DFT results

Formula & Case & Theory & Remark & Reactant adsorption energy (negative if bound) [eV] & Reaction energy with both reactants and products at infinite separation [eV] & ΔE$_{rxn}$ from the separated reactants to the adsorbed products, prior to desorption [eV] & E$_{des}$ (product) [eV] \\
\hline
amorphous InGaZnO$_4$ surface bearing 6.9 OH groups per nm² & reaction O-TiCl3* + H2O → O-TiCl2(OH)* + HCl (co-reactant's ligand exchange; following O-H* + TiCl4 → O-TiCl3* + HCl; the grafted Ti is bonded to one O and one OH of the surface), periodic surface cell, 1.16 nm² & HSE06-D3(BJ)//r2SCAN+rVV10 & not checked against measurements; one patch of a glass that a learned potential made & -0.71 & 0.08 & -0.31 & 0.39 \\